DFT results

Compound; Symmetry; Case; Theory; Nearest-neighbor Mn-S distance (charge state +2) [angstrom]; Nearest-neighbor Mn-S distance (charge state +1) [angstrom]
tungstenite (tungsten disulfide); P63/mmc; interstitial Mn atom; DD-RSH-CAM; 2.47; 2.49